{"formula": "Ba8PtAg2In", "sg": "P2/m", "xc": "r2SCAN", "mean Bader charge on barium atoms [e]": 0.93, "mean Bader charge on platinum atoms [e]": -1.99, "mean Bader charge on silver atoms [e]": -1.64, "mean Bader charge on indium atoms [e]": -2.13}
{"formula": "Ca2PdRuO6", "sg": "C2/m", "xc": "r2SCAN", "bulk modulus [GPa]": 167}
{"formula": "orthorhombic Cr2ZrO8", "sg": "Pmn21", "xc": "r2SCAN", "bulk modulus [GPa]": 28}
{"formula": "triclinic BaPu2F8", "sg": "P-1", "xc": "r²SCAN shifted to the HSE06 gap", "long-wavelength refractive index": 1.60, "high-frequency dielectric constant": 2.56, "RI at 589 nm": 1.62, "long-wavelength refractive-index anisotropy": 0.020, "Δn(589 nm)": 0.032, "Abbe number (νd)": 45}
{"formula": "orthorhombic RbGe2Cl5", "sg": "Cmcm", "xc": "r²SCAN+rVV10", "electron effective mass me* along the a direction [m0]": 0.10, "effective electron mass in the c direction [m0]": 2.0, "me* along b [m0]": 4.6}
{"formula": "orthorhombic La3Pt2Ge3", "sg": "Cmcm", "xc": "r2SCAN", "La 5d PDOS at EF (states/eV/La atom)": 0.27, "La 4f PDOS at EF (states/eV/La atom)": 0.052, "Pt 5d PDOS at EF (states/eV/Pt atom)": 0.17, "Ge 4s PDOS at EF (states/eV/Ge atom)": 0.008, "Ge 4p PDOS at EF (states/eV/Ge atom)": 0.29}
{"formula": "Sc8SnSb5", "sg": "I-4", "xc": "r2SCAN", "nearest-neighbour Sc–Sn distance [angstrom]": 2.94, "nearest-neighbour Sc–Sb distance [angstrom]": 2.95}
{"formula": "monoclinic Na3Y2MnSe6", "sg": "C2/m", "xc": "r2SCAN", "zz component of the Y electric-field-gradient tensor in its principal axis system [×10²¹ V/m²]": -2.26, "asymmetry parameter of the electric field gradient at Y": 0.58, "zz component of the Mn electric-field-gradient tensor in its principal axis system [×10²¹ V/m²]": 2.37, "asymmetry parameter of the electric field gradient at Mn": 0.16, "magnitude of the Mn quadrupole coupling constant [MHz]": 18.9, "highest Mn NQR frequency [MHz]": 5.64}
{"formula": "SmZn", "sg": "Pm-3m", "xc": "r2SCAN", "Sm 5d orbital occupancy per atom": 2.7, "occupied Sm 5d band center relative to the Fermi level [eV]": -1.66, "Zn 3d orbital occupancy per atom": 9.9, "occupied Zn 3d band center relative to the Fermi level [eV]": -7.23}
{"formula": "USiAsO", "sg": "Pmmn", "xc": "r2SCAN", "zz component of the O electric-field-gradient tensor in its principal axis system [×10²¹ V/m²]": 0.64, "asymmetry parameter of the electric field gradient at O": 0.99, "magnitude of the O quadrupole coupling constant [MHz]": 0.399, "highest O NQR frequency [MHz]": 0.106}
{"formula": "monoclinic AgPu2F8", "sg": "C2/m", "xc": "r2SCAN", "ΔEf [eV per atom]": -3.5}
{"formula": "Rb3LiCu2F9", "sg": "P-3m1", "xc": "r2SCAN", "ΔEf [eV per atom]": -2.5}
{"formula": "orthorhombic Y2AlTe", "sg": "Cmcm", "xc": "r²SCAN+rVV10", "atomic volume [Å³/atom]": 27}
{"formula": "Sr12Cu6In", "sg": "Im-3", "xc": "r2SCAN", "plasma energy [eV]": 1.90, "√⟨v_F²⟩ [×10⁵ m/s]": 2.56, "ρλ [×10⁻¹⁶ Ω m²]": 37.1}
{"formula": "orthorhombic LuO(IO3)", "sg": "Pca21", "xc": "r²SCAN+rVV10", "nearest-neighbour I–O distance [angstrom]": 1.83, "nearest-neighbour Lu–O distance [angstrom]": 2.17}
{"formula": "rhombohedral Sr4SnO6", "sg": "R-3c", "xc": "r2SCAN", "splitting of the top two valence bands [eV]": 0.00}
{"formula": "orthorhombic Ti3PdPt2Zn2Al", "sg": "Amm2", "xc": "r2SCAN", "mean Bader charge on titanium atoms [e]": 1.39, "mean Bader charge on palladium atoms [e]": -1.65, "mean Bader charge on platinum atoms [e]": -1.97, "mean Bader charge on zinc atoms [e]": -0.06, "mean Bader charge on aluminum atoms [e]": 1.53}
{"formula": "FePd2", "sg": "Immm", "xc": "r2SCAN", "bulk modulus [GPa]": 175}
{"formula": "TlBiOSe", "sg": "P4/nmm", "xc": "r²SCAN+rVV10 shifted to the HSE06 gap", "calculated absorption threshold measured from the band-gap energy [eV]": 0.51, "direct absorption edge (α = 10 μm⁻¹) [eV]": 2.10, "direct optical absorption coefficient α at λ = 589 nm [per μm]": 10, "photovoltaic efficiency limit of a 0.5 μm film from direct optical transitions [%]": 15.4}
{"formula": "monoclinic Tl3Np2PuSe6", "sg": "C2/m", "xc": "r²SCAN+rVV10", "mean Bader charge on thallium atoms [e]": 0.56, "mean Bader charge on neptunium atoms [e]": 1.78, "mean Bader charge on plutonium atoms [e]": 1.69, "mean Bader charge on selenium atoms [e]": -1.15}
{"formula": "monoclinic BaPb2TeO6", "sg": "P21/c", "xc": "r2SCAN", "zz component of the Ba electric-field-gradient tensor in its principal axis system [×10²¹ V/m²]": -19.1, "asymmetry parameter of the electric field gradient at Ba": 0.39, "magnitude of the Ba quadrupole coupling constant [MHz]": 109, "highest Ba NQR frequency [MHz]": 55.9, "zz component of the Pb electric-field-gradient tensor in its principal axis system [×10²¹ V/m²]": -26.4, "asymmetry parameter of the electric field gradient at Pb": 0.58}
{"formula": "SrCdZnO3", "sg": "P21/m", "xc": "HSE06", "calculated energy band gap [eV]": 2.6}
{"formula": "orthorhombic Hf3Zr2Rh3", "sg": "Immm", "xc": "r2SCAN", "zz component of the Zr electric-field-gradient tensor in its principal axis system [×10²¹ V/m²]": 8.10, "asymmetry parameter of the electric field gradient at Zr": 0.20, "magnitude of the Zr quadrupole coupling constant [MHz]": 34.5, "highest Zr NQR frequency [MHz]": 10.3}
{"formula": "cubic Sc2RhZn", "sg": "Fm-3m", "xc": "r2SCAN", "mean Bader atomic volume of scandium [Å^3]": 11.0, "mean Bader atomic volume of rhodium [Å^3]": 27.4, "mean Bader atomic volume of zinc [Å^3]": 20.3}